At the DFT-r2SCAN level, the CuBe3AlO5(10-11) surface in R3m, #160 (remark: may be polar) shows an E_surf of 1.46 J m-2.
According to DFT-r2SCAN, the Ga12Sn5SiO30(010) surface in Amm2, #38 has an E_surf of 1.17 J m-2.
At the DFT-r2SCAN level, the Ba15EuSc16O40(20-1) surface in Pm, #6 shows an E_surf of 0.85 J m-2.
At the r2SCAN+rVV10 level, the (010) surface of Li2CuI3 in Cmc21 shows an E_surf of 0.22 J m-2.
According to DFT-r2SCAN, the CaLa2Co2ThO8(102) surface in P4/mmm, #123 has an E_surf of 0.96 J m-2.
According to r2SCAN+rVV10, the Tl2CuVSe4(130) surface in C2, #5 has an E_surf of 0.27 J m-2.
According to DFT-r2SCAN, the (01-14) surface of Li4SrSi2S2 in P-3m1 has an E_surf of 0.65 J m-2.
At the DFT-r2SCAN level, the Mn3FeZnAl3(103) surface in P4mm, #99 shows an E_surf of 1.67 J m-2.
According to DFT-r2SCAN, the Hf2ZrOs4Ir2Al2Si(11-21) surface in P-3m1, #164 has an E_surf of 2.69 J m-2.
At the DFT-r2SCAN level, the Zr2Ti19Al39(101) surface in Pmmm, #47 shows an E_surf of 1.95 J m-2.
According to DFT-r2SCAN, the BaPdGe(410) surface in P213, #198 has an E_surf of 0.90 J m-2.
At the DFT-r2SCAN level, the (001) surface of Na2MgSiSe4 in C2 shows an E_surf of 0.43 J m-2.
At the DFT-r2SCAN level, the (10-13) surface of RhPt5 in P-3m1 shows an E_surf of 1.83 J m-2.
According to r2SCAN+rVV10, the (010) surface of LaReO4(CO3) in Pca21, #29 has an E_surf of 0.27 J m-2.
According to DFT-PBEsol, the Au2Al3Pb(0001) surface in P-3m1, #164 has an E_surf of 0.29 J m-2.
At the DFT-r2SCAN level, the MgTa2O4(010) surface in Pnnm, #58 (remark: may be polar) shows an E_surf of 1.86 J m-2.
At the DFT-PBEsol level, the Al5GeP4(101) surface in I-4, #82 shows an E_surf of 0.83 J m-2.
According to DFT-r2SCAN, the LaThNiCuSi2(0001) surface in P3m1, #156 (spin polarisation off) has an E_surf of 1.47 J m-2.
At the DFT-r2SCAN level, the Os2GeSi(11-1) surface in P21, #4 (remark: may be polar) shows an E_surf of 2.19 J m-2.
According to DFT-r2SCAN, the (101) surface of Ta5C3N3 in C2/m has an E_surf of 1.44 J m-2.
According to DFT-r2SCAN, the SrCa2Ni3Ir3(010) surface in P2, #3 (spin polarisation off) has an E_surf of 1.45 J m-2.
According to DFT-r2SCAN, the Co3Ru(10-11) surface in P-6m2, #187 has an E_surf of 2.41 J m-2.
According to r2SCAN+rVV10, the Cu3AsO4(103) surface in I-42m, #121 (remark: perhaps lowered by a distortion) has an E_surf of 0.34 J m-2.
According to DFT-r2SCAN, the NaBaSnSbO6(311) surface in F-43m, #216 (remark: may be polar) has an E_surf of 1.53 J m-2.
According to DFT-r2SCAN, the Rb2Zr2Nb5O10(001) surface in I4/mmm, #139 has an E_surf of 0.22 J m-2.
According to DFT-r2SCAN, the (010) surface of CsBa2AgHg2Te2Se2F2 in Cm has an E_surf of 0.23 J m-2.
At the r2SCAN+rVV10 level, the (001) surface of Zn2SnO2 in P2/m shows an E_surf of 0.45 J m-2.
At the DFT-r2SCAN level, the LiCaAlN2(010) surface in Pmc21, #26 shows an E_surf of 0.83 J m-2.
At the DFT-PBEsol level, the ZrNbNi6(110) surface in Cmmm, #65 (spin polarisation off) shows an E_surf of 2.32 J m-2.
At the DFT-r2SCAN level, the Ni12Pt12Si22BAs(001) surface in P1, #1 (spin polarisation off) shows an E_surf of 1.24 J m-2.
According to DFT-r2SCAN, the Nb7As2S14(010) surface in P21, #4 has an E_surf of 0.13 J m-2.
According to r2SCAN+rVV10, the Cs2GeCl4(20-1) surface in C2/m, #12 (alternate slab termination) has an E_surf of 0.20 J m-2.